DFT results

crystal	theory	smallest Hf-I interatomic distance, central atom to ligand [Å]	maximum centre–ligand Hf–I bond distance [Å]	partial charge on the central Hf from IAO population analysis [e]	Bader charge of the central Hf atom [e]	interatomic distance between the two central atoms [Å]
gaseous [HfI4]2	PBE0-D3(BJ)	2.678	3.210	0.75	2.08	3.772